| formula | symmetry | case | theory | remark | result |
|---|---|---|---|---|---|
| 4H-SiC | - | magnesium–oxygen complex (Mg(Si)–O(C)), in its lowest form at each charge | DFT-HSE06 | not checked against measurements | relaxation volume in charge state -1 with the Fermi level at the valence band maximum 7.3 Å3; V_rel (q = -1, E_F = CBM) 6.9 Å3; biaxial strain coefficient of the formation energy ((001) plane, tensile strain positive) in charge state -1, Fermi energy at the valence-band maximum -108 meV/%; minimum ∂E_form/∂ε over orientations, uniaxial tension along [100] with lateral relaxation, charge state -1, Fermi level at E_v -52 meV/%; maximum strain derivative of the defect formation energy over orientations, uniaxial tension along [100], charge state -1, Fermi level at the VBM -24 meV/% |
| Ru | P63/mmc | S migration by the interstitial mechanism, at the highest saddle for diffusion in three dimensions, S next to 3 Ru | DFT-r2SCAN | rough, from a coarse k-mesh | trace of the relaxation volume tensor 18.9 Å3 |
| C-type Sc2O3 | - | beryllium interstitial, in the lowest form on its migration path | DFT-r2SCAN | not checked against measurements | relaxation volume in charge state +2 with the Fermi level at the valence band maximum 8.4 Å3; V_rel (q = +2, E_F = CBM) 11.0 Å3 |
| diamond cubic Si | Fd-3m, cubic | bismuth–selenium complex (Bi(Si)–Se(Si)), in its lowest form at each charge | DD-r2SCAN | - | relaxation volume in charge state +1 with the Fermi level at the valence band maximum 18.8 Å3; V_rel (q = +1, E_F = CBM) 16.0 Å3; biaxial strain coefficient of the formation energy ((001) plane, tensile strain positive) in charge state +1, Fermi energy at the valence-band maximum -147 meV/%; minimum ∂E_form/∂ε over orientations, uniaxial tension along [110] with lateral relaxation, charge state +1, Fermi level at E_v -104 meV/%; maximum strain derivative of the defect formation energy over orientations, uniaxial tension along [110], charge state +1, Fermi level at the VBM -33 meV/% |
| zinc-blende InP | F-43m | Hg on In's site, in its lowest form at each charge | DFT-r2SCAN | - | relaxation volume in charge state -1 with the Fermi level at the valence band maximum -1.1 Å3; V_rel (q = -1, E_F = CBM) -14.7 Å3; biaxial strain coefficient of the formation energy ((001) plane, tensile strain positive) in charge state -1, Fermi energy at the valence-band maximum 4 meV/%; strain coefficient of the formation energy for uniaxial stress along [110], tension positive, charge state q = -1, E_F = VBM 2 meV/% |
| θ-Al2O3 | C2/m | Mg on Al's site next to Mg on Al's site, in its lowest form at each charge | DFT-HSE06 | the pair may not be bound; not checked against measurements | relaxation volume in charge state -1 with the Fermi level at the valence band maximum 11.8 Å3; V_rel (q = -1, E_F = CBM) 4.5 Å3 |
| α-GaN | - | niobium substitutional on gallium, in its lowest form at each charge | DFT-HSE06 | not checked against measurements | Ω_rel at q = 0 6.8 Å3; formation energy sensitivity to equibiaxial tensile strain in the (001) plane for the defect with charge 0, ∂E_form/∂ε -183 meV/%; formation energy change per unit tensile strain under [100] uniaxial stress, defect charge 0 -62 meV/% |
| hexagonal GeO2 | - | magnesium interstitial, in the lowest form on its migration path | DFT-r2SCAN | a rival form or path lies close; not checked against measurements | relaxation volume in charge state +2 with the Fermi level at the valence band maximum 3.4 Å3; V_rel (q = +2, E_F = CBM) 16.8 Å3 |
| Au | Fm-3m | Mo on Au's site next to a vacancy of Au, in the lowest form on its migration path | DFT-PBEsol | this method missed its lab check | trace of the relaxation volume tensor -7.9 Å3 |
| beta-Si3N4 | - | carbon–carbon complex (C(Si)–C(Si)), in its lowest form at each charge | DFT-r2SCAN | the pair may not be bound; not checked against measurements | Ω_rel at q = 0 -9.9 Å3; formation energy sensitivity to equibiaxial tensile strain in the (001) plane for the defect with charge 0, ∂E_form/∂ε 184 meV/%; strain derivative of the defect formation energy for uniaxial stress along [100] (tensile strain positive), charge state 0, minimum over defect orientations 9 meV/%; strain derivative of the defect formation energy for uniaxial stress along [100] (tensile strain positive), charge state 0, maximum over defect orientations 123 meV/% |
| HfSiO4 | I4_1/amd, tetragonal | phosphorus–phosphorus complex (P(Si)–P(Si)), in its lowest form at each charge | DFT-r2SCAN | the pair may not be bound; not checked against measurements | relaxation volume in charge state -2 with the Fermi level at the valence band maximum 8.5 Å3; V_rel (q = -2, E_F = CBM) 0.6 Å3; biaxial strain coefficient of the formation energy ((001) plane, tensile strain positive) in charge state -2, Fermi energy at the valence-band maximum -141 meV/%; minimum ∂E_form/∂ε over orientations, uniaxial tension along [100] with lateral relaxation, charge state -2, Fermi level at E_v -75 meV/%; maximum strain derivative of the defect formation energy over orientations, uniaxial tension along [100], charge state -2, Fermi level at the VBM -59 meV/% |
| monoclinic ZrO2 | P21/c | Si on Zr's site next to Ti on Zr's site, in its lowest form at each charge | DD-r2SCAN | not checked against measurements | relaxation volume in charge state -1 with the Fermi level at the valence band maximum 1.5 Å3; V_rel (q = -1, E_F = CBM) 1.2 Å3 |